Simulation summary

r2SCAN+rVV10 run on Ge2 La6 Si1 Te3 (C2/m) finished: first-neighbor distance r(La–Ge) = 3.08 Å, first-neighbor distance r(La–Si) = 3.08 Å, first-neighbor distance r(La–Te) = 3.31 Å
r2SCAN run on Mg1 Ru5 Ta4 (P4/mmm) finished: first-neighbor distance r(Ta–Ru) = 2.62 Å, first-neighbor distance r(Mg–Ru) = 2.80 Å